Computed values

am-Ga$_{2}$O$_{3}$, Ga atom (bonded to 4 O; 3.98 Å from the defect) at an O vacancy (charge 0; the missing O was bonded to 3 Ga; nearest metals Ga at 1.6 Å, Ga at 1.8 Å, Ga at 2.1 Å, Ga at 3.1 Å and Ga at 3.3 Å) by HSE06 on r2SCAN geometries (remark: such values missed their lab check; a learned potential made the glass) → quadrupole coupling C_Q of ⁷¹Ga -17.7 MHz
amorphous Ga-Zn oxide (Ga:Zn = 5:1), Ga atom (bonded to 4 O; 3.70 Å from the defect) at interstitial H (charge -1; as a hydroxyl; nearest metals Ga at 2.5 Å, Zn at 2.6 Å, Ga at 2.7 Å, Zn at 2.8 Å and Ga at 3.0 Å) by r2SCAN meta-GGA (remark: such values missed their lab check; a learned potential made the glass; metals trap two of the electrons) → quadrupole coupling C_Q of ⁷¹Ga -25.9 MHz, field-gradient asymmetry η 0.87
a-In-Ga-O (cation ratio In:Ga = 1:2), Ga atom (bonded to 5 O; 3.92 Å from the defect) (the higher in coupling of 2 such) at an O vacancy holding one H (charge +1; as H on metal; the missing O was bonded to 3 In and 1 Ga; nearest metals Ga at 1.9 Å, In at 2.1 Å, In at 2.3 Å, In at 2.7 Å and In at 3.6 Å) by HSE06 on r2SCAN geometries (remark: such values missed their lab check; a learned potential made the glass) → quadrupole coupling C_Q of ⁷¹Ga -11.8 MHz
amorphous In-Ga-Zn oxide (In:Ga:Zn = 1:4:1), Ga atom (neighbours O at 1.82, 1.86 and 1.87 Å; H at 1.59 Å; nearest metal Zn at 3.11 Å; 1.59 Å from the defect) at interstitial H (charge -1; as H on metal; nearest metals Ga at 1.6 Å, Zn at 1.8 Å, Ga at 2.8 Å, Ga at 2.9 Å and In at 3.1 Å) by r2SCAN meta-GGA (remark: such values missed their lab check; a learned potential made the glass; usually not the lowest form at this charge; includes a lasting rearrangement of the glass) → quadrupole coupling C_Q of ⁷¹Ga -12.4 MHz, field-gradient asymmetry η 0.49
amorphous In-Ga-Zn-O (In:Ga:Zn = 2:3:1), Ga atom (bonded to 4 O at 1.85 to 1.87 Å), defect-free, quenched sample 3 by LAK on r2SCAN geometries (remark: such values missed their lab check; a learned potential made the glass) → quadrupole coupling C_Q of ⁷¹Ga 25.2 MHz
am-InGaZnO$_{4}$, Ga atom (bonded to 5 O; 3.42 Å from the defect) at an O vacancy (charge +2; the missing O was bonded to 3 In; nearest metals In at 2.1 Å, In at 2.2 Å, In at 2.4 Å, Ga at 3.2 Å and In at 3.3 Å) by HSE06 on r2SCAN geometries (remark: such values missed their lab check; a learned potential made the glass) → quadrupole coupling C_Q of ⁷¹Ga -21.6 MHz
a-In-Ga-O (cation ratio In:Ga = 1:5), Ga atom (bonded to 4 O; 3.22 Å from the defect) at an O vacancy holding one H (charge +1; as H on metal; the missing O was bonded to 1 In and 2 Ga; nearest metals Ga at 1.7 Å, In at 2.1 Å, Ga at 2.3 Å, Ga at 3.2 Å and Ga at 3.4 Å) by HSE06 on r2SCAN geometries (remark: such values missed their lab check; a learned potential made the glass) → quadrupole coupling C_Q of ⁷¹Ga -6.8 MHz
a-Ga-Zn-O (cation ratio Ga:Zn = 2:1), Ga atom (bonded to 4 O at 1.82 to 1.86 Å) (the lower in coupling of 2 such), defect-free, quenched sample 3 by r2SCAN with semicore states (remark: such values missed their lab check; a learned potential made the glass) → quadrupole coupling C_Q of ⁷¹Ga 11.0 MHz